Calculated properties

formula  space group  functional  remark  formation energy per atom [eV per atom]
AlGaNP  Cm, #8  DFT-PBEsol  -  -0.58
TaSi2Ge3  P3m1  PET-OMat-S (machine-learned potential)  -  0.41
HfLaNaNbO6  F-43m, #216  DFT-PBE  -  -2.94
AuCs2I6Sc  P4/mmm, #123  DFT (r2SCAN)  -  -1.39
BiCoO6V  P42nm, #102  PBE+U  -  -1.65
Mg2O6SiSn  R3, #146  r²SCAN+D3(BJ)  -  -2.66
MoReSe4  P-6m2  rev-vdW-DF2  doubtful: it includes the strain energy of another functional's geometry  -0.34
SnZrS2Se2  P3m1  optB88-vdW  -  -0.99